Calculated properties

The (103) surface of Be2GeSiN4 (I-42m) was studied in r2SCAN, where its surface energy equals 2.91 J/m2.
AlBeAsTe (Pmn21) was studied in r2SCAN, where its bulk modulus equals 66 GPa.
Sc4As3Se (Pm-3m) (spin-orbit: if heavy) was studied in r2SCAN, where its phonon-limited resistivity at 300 K along the best direction in r2SCAN, with any correction for spin-orbit coupling equals 18.20 μΩ cm, its ratio of the highest to the lowest resistivity by direction in r2SCAN, with any correction for spin-orbit coupling equals 1.00, its phonon-limited resistivity at 77 K by Ziman's formula in r2SCAN, with any correction for spin-orbit coupling equals 1.84 μΩ cm, its rise of the phonon-limited resistivity with temperature at 300 K in r2SCAN, with any correction for spin-orbit coupling equals 0.386 % per K, its Drude lifetime of the electrons at 300 K in r2SCAN, with any correction for spin-orbit coupling equals 19.8 fs and its plasma energy in r2SCAN, with any correction for spin-orbit coupling equals 3.68 eV.
Within MPB, on r2SCAN+rVV10 with the gap of HSE06, ZrY2S5 (Pnma) is found to have a shortest wavelength at which a waveguide's dispersion is anomalous of 720 nm.
Within HSE06, SnCdAgCs4Sb (Cm) is found to have a theoretical least direct gap of 0.90 eV.
Within DD-RSH-CAM with spin-orbit coupling, SrAs (P-62m) is found to have a theoretical excess of the least direct gap over the band gap by DD-RSH-CAM of 0.88 eV.
Within r2SCAN, SnFeAg2S4 (I-4) is found to have a magnetic moment of 0.00 μB/atom.
Within r2SCAN+U, MoZn4O5 (P42/mmc) is found to have a largest atomic moment of 2.05 μB, a magnetisation of 0.00 T and a lead of parallel spins over the best other order of -420 meV per magnetic atom.
the (111) SnZnRu4Ta2 surface (Fd-3m) was studied in r2SCAN, where its surface energy equals 2.78 J/m2.
Within r2SCAN, ScY2S3 (P63/mmc) is found to have a formation energy of -2.17 eV/atom.
Within r2SCAN, the (101) BiSr2BaF4 surface (P4/mmm) is found to have a work function of 2.86 eV.
CuSbS2 (C2/c) was studied in r2SCAN+rVV10, where its density equals 4.97 g/cm³ and its energy above competing phases equals 34 meV/atom. When CuSbS2 (chalcostibite, Pnma) is measured, the density is 5.01 g/cm³ (calculated from X-ray cell).
Mo8O15N (P-1) was studied in r2SCAN, where its width of the hyperbolic range of photon energy equals 0.00 eV, its chroma C* equals 13, its lightness L* equals 52, its redness a* equals 13, its yellowness b* equals 0.0 and its least plasma energy over polarisations equals 1.66 eV.
PdCuSe2Cl (Pnma) (temperature: 600, bands: hse06, carriers: electrons, doping: 19) was studied in strained cells' levels (r2SCAN, without spin-orbit coupling), where its electrons' deformation potential equals 3.4 eV.
Within r2SCAN, the (100) Al4GeAs3 surface (P-43m) is found to have a work function of 4.57 eV.
ZnRh2 (Immm) was studied in r2SCAN, where its magnetic moment equals 0.27 μB/atom.
Within phonons at Γ and the response to a field (r2SCAN+rVV10), MgSb2 (I4122) (temperature: 900, bands: hse06, carriers: electrons, doping: 19) is found to have a static permittivity, as AMSET was given it of 17.7 and a polar phonon's effective energy of 18 meV.
the (0001) Ba3Ti3O12B2 surface (P-62m) was studied in r2SCAN, where its surface energy equals 0.75 J/m2.
V4Nb2O9 (Pbcn) was studied in r2SCAN+U, where its bulk modulus equals 165 GPa.
NbTa3Cu2O11 (C2/c) was studied in r2SCAN+U, where its formation energy equals -2.67 eV/atom.
the (111) Sn2In4Cd2AsP7 surface (Cm) was studied in r2SCAN+rVV10 (remark: may be polar), where its surface energy equals 0.85 J/m2.
Within AMSET without the carriers' screening of phonons (r2SCAN's bands fitted to HSE06's, with spin-orbit coupling), Mo2RbO4 (P1) (temperature: 900, bands: hse06, carriers: electrons, doping: 19) is found to have a Seebeck coefficient with 10¹⁹ electrons per cm³ at 900 K by AMSET of -530 μV/K, a peak power factor with electrons at 900 K by AMSET of 3.3 μW/(cm K²), a peak power factor with electrons at 900 K by AMSET along the best axis of 9.6 μW/(cm K²), a ratio of the best axis's peak power factor with electrons at 900 K by AMSET to the worst axis's at that doping of 1000 and a peak figure of merit with electrons at 900 K for an assumed lattice of 0.28.
Within HSE06, GaBr (Cmcm) is found to have a theoretical least direct gap of 2.02 eV.
Tm8CAs6 (Fm-3m) was studied in r2SCAN, where its formation energy equals -1.48 eV/atom.